monoclinic K3CuIn4Se8 [P21]
functional: r2SCAN+rVV10, an upper bound
depth of the polar well: 11.7 meV per atom
barrier to reversing the polarisation: 11.7 meV per atom

rhombohedral Bi2Ge4Se7 [R-3m]
functional: r2SCAN+D4, an upper bound
depth of the polar well: 0.0 meV per atom
barrier to reversing the polarisation: 0.0 meV per atom

LiNbO3-type FeInO3 [R3c]
functional: r2SCAN+U, an upper bound
depth of the polar well: 93.1 meV per atom
barrier to reversing the polarisation: 93.1 meV per atom

orthorhombic CrMo8O27 [Ama2]
functional: r2SCAN+U, an upper bound
depth of the polar well: 20.3 meV per atom
barrier to reversing the polarisation: 20.3 meV per atom

orthorhombic RbCu2I3 [Cmcm]
functional: r2SCAN+rVV10, an upper bound
depth of the polar well: 0.0 meV per atom
barrier to reversing the polarisation: 0.0 meV per atom

orthorhombic WSb2O6 [Fmm2]
functional: r2SCAN, an upper bound
depth of the polar well: 136.6 meV per atom
barrier to reversing the polarisation: 136.6 meV per atom

rhombohedral LiGaTi2O6 [R3]
functional: r2SCAN, an upper bound
depth of the polar well: 37.2 meV per atom
barrier to reversing the polarisation: 70.2 meV per atom

monoclinic BaLaInSe4 [P21]
functional: r2SCAN+rVV10, an upper bound
depth of the polar well: 16.4 meV per atom
barrier to reversing the polarisation: 16.4 meV per atom

orthorhombic MoSb2O6 [Aea2]
functional: r2SCAN, an upper bound
depth of the polar well: 46.0 meV per atom
barrier to reversing the polarisation: 46.0 meV per atom

Zn3FeTi4O12 [R3]
functional: r2SCAN, an upper bound
depth of the polar well: 59.8 meV per atom
barrier to reversing the polarisation: 360.0 meV per atom

tetragonal TiSnO3
functional: r2SCAN+U, an upper bound
depth of the polar well: 114.6 meV per atom
barrier to reversing the polarisation: 114.6 meV per atom